Crystal & Space group & Method & Calculated energy gap including spin-orbit interaction [eV] \\
\hline
W$_3$Ti & P4/mmm & r²SCAN & 0.00 \\
Pt6Cu5Al & Cmmm & r²SCAN & 0.00 \\
Au$_2$Sr$_5$Ge$_2$ & Cmce & r²SCAN & 0.00 \\
AuYbSb & P6$_3$mc & HSE & 0.00 \\
IrOsGdSi$_2$ & I$\bar{4}$m2 & r²SCAN & 0.00 \\
PuAg$_3$Cl$_2$F$_6$ & C2/m & r²SCAN+U & 0.11 \\
Cs4PuF10 & I4/m & r²SCAN & 0.00 \\
Au$_2$La$_3$Si$_3$ & Cmcm & r²SCAN & 0.00 \\
Am$_2$MnRaS$_5$ & I4/mcm & r²SCAN & 0.00 \\
ordered V$_2$W$_{0.5}$Mo$_{2.5}$ & P4/mmm & r²SCAN & 0.00 \\
La$_6$Si$_2$BiTe$_3$ & C2/m & r²SCAN+rVV10 & 0.00 \\
OsMnPb$_2$O$_8$ & Cmmm & r²SCAN & 0.00 \\